Crystal; Space group; Case; Method; Remark; Result
Ti3NbCo8; R3m; -; GGA-PBE; doubtful: it includes the strain energy of another functional's geometry; formation energy -0.25 eV/atom
ordered Sn0.25Si0.75O2; P2/m; -0.75% uniaxial deformation along [001]; PET-OMAD-S (machine-learned potential); -; "strain energy per atom 0.368 meV/atom; uniaxial stress (tension positive) -1.833 GPa"
Ru3TiO8; Immm; -0.8% biaxial strain parallel to (001); r2SCAN meta-GGA; -; atomic volume 10.4 Å³/atom
MoW5; Cmmm; -1% uniaxial deformation along [100]; GGA-PBE; -; atomic volume 16.0 Å³/atom